Calculated properties

Calculations on CO on acac-precovered Mo(110) (2.3 acac/nm²) (1.75 nm² cell, acac: acetylacetonate) with r2SCAN+rVV10//rev-vdW-DF2 (remark: the same calculation in rev-vdW-DF2 missed its lab check on clean surfaces; the layer has a lower arrangement that the search missed) yield an energy of adsorption (negative = exothermic) of -2.29 eV.
With HSE06-D3//r2SCAN+rVV10, we obtain for acetylacetone (enol) adsorbed on Ge(110), with one H on each top Ge atom (molecularly adsorbed at 0.74 per nm²) (remark: not checked against measurements) an adsorption energy, defined as E(adsorbate/surface) − E(surface) − E(free adsorbate) of -0.46 eV.